Computed values

Task: estimate the r2SCAN+rVV10 result for H/Rh(100) with 27.9 H atoms nm⁻² adsorbed on the originally clean surface (lateral cell area of 1.15 nm²) (remark: from a provisional projection; its electronic state is in doubt; r2SCAN+rVV10's magnetism here may be an artefact).
Answer: pre-modification mean ICOHP of the Rh-Rh back bonds that survive, at surface Rh that becomes bonded to 4 added H -1.33 eV and average back-bond ICOHP to Rh after surface modification (unbroken bonds, surface Rh with 4 added H) -1.05 eV